DFT results

reaction Si2H6* → 2 SiH3* on Ni-terminated δ-Ni2Si(100) (axes b < a < c) precovered with 2.9 CH2CHCH2 per nm², surface cell area 1.05 nm²
functional: harmonic transition-state theory on optB88-vdW//rev-vdW-DF2
remark: the same calculation in rev-vdW-DF2 missed its lab check on clean surfaces' barriers; the layer rearranges into a higher form than its reference, and a lower one may exist; only an estimate, as no saddle converged
log10 of the reverse rate constant in s⁻¹ at 300 °C, per site at unit coverages: 1.8
base-10 logarithm of the reaction probability per incident gas molecule at 300 °C, if not blocked by the layer: 0.0

near-interface H_i at the GaN(1-100)/SiO2 interface, 3.5 Å from interface 2 in a-SiO2, bonded to 1 O for q = +1 and to 1 Si for q = -1
functional: DFT-HSE06
remark: one site in one model; shallow levels aren't counted; its depth differs with its charge
stable charge state at the VBM of GaN: 1 e
charge state with the lowest formation energy for E_F at the CBM of GaN: -1 e

a-Al2O3 (7.2 OH/nm²), N atom (in C12H31MoN4; bonded to 2 C and Mo; accepting an H bond from O) of reacted Mo(NtBu)2(NMe2)2 (turned into C12H31MoN4 (with H from the slab, on O)), adsorbed at an areal density of 0.45/nm²
functional: r2SCAN on r2SCAN+rVV10 geometries
remark: one small patch, and a learned potential made the glass; the surface is metastable, as it has a lower form; other products may be lower
initial-state Bader charge of N (no core hole): -1.20 e
N Bader charge (core-hole state, incl. hole charge): -1.17 e
adsorbate's uptake of Bader electrons in response to core ionisation (overstates the charge transfer): 0.11

a free-standing (-111) film of 6 cation layers cut from monoclinic (P21/c) Hf0.5Zr0.5O2, Hf and Zr in alternate planes, with 2 H2O taken up on each face, doped with 2 Y for Hf and 1 O vacancy per 44 Å² cell, dopants in the second cation layer at the face with the higher vacuum level before doping
functional: r2SCAN+rVV10
remark: not checked against measurements; sensitive to the arrangement of H; the k-mesh can miss a band edge
IE at the face with the higher vacuum level in the undoped film: 6.43 eV
IE on the side of the slab with the lower vacuum level before doping: 6.53 eV
electron affinity at the face with the higher pre-doping vacuum level: 2.13 eV
EA of the face with the lower vacuum level before doping: 2.23 eV
calculated energy gap (counting any surface states): 4.3 eV

wurtzite AlN (P63mc), Y on Al's site next to Zr on Al's site, in its lowest form at each charge
functional: DFT-HSE06
remark: not checked against measurements
shift of the defect formation energy on -1.5% hydrostatic volume change, q = +1, Fermi level pinned at the valence band maximum: 415 meV
shift of the defect formation energy on +1.5% hydrostatic volume change, q = +1, Fermi level pinned at the valence band maximum: -403 meV
strain-induced shift in formation energy under -2% in-plane biaxial strain on (001), q = +1, E_F = E_VBM: 850 meV
strain-induced shift in formation energy under +2% in-plane biaxial strain on (001), q = +1, E_F = E_VBM: -863 meV
ΔE_form (-1% strain, uniaxial stress ∥ [100], q = +1, E_F at VBM, most stable orientation): 143 meV
ΔE_form (+1% strain, uniaxial stress ∥ [100], q = +1, E_F at VBM, most stable orientation): -158 meV

amorphous In-Ga-O with In:Ga = 2:1, O atom (bonded to 2 In and 1 Ga; 3.71 Å from the defect) at interstitial H (charge +1; as a hydroxyl; nearest metals In at 2.5 Å, In at 2.7 Å, Ga at 2.7 Å, In at 2.7 Å and In at 2.9 Å)
functional: HSE06 on r2SCAN geometries
remark: such values missed their lab check; a learned potential made the glass
C_Q(¹⁷O): 4.81 MHz

a C dangling bond (backed by three C) near the interface of SiO2 on diamond(111), 0.9 Å into the diamond from interface 2
functional: TASK
remark: one site in one model; the same calculation in HSE06 failed its lab check on Si and SiC
transition level above valence band of diamond (0/-1): 2.40 eV

single Rh atom adsorbed on the H-passivated Si(100)-2×1 surface with one H per dimer atom
functional: r2SCAN+rVV10
remark: this method missed its lab check on metal adatoms; one such structure, met by chance
adsorption energy from the free atom, once it has entered or rearranged the surface: -4.773 eV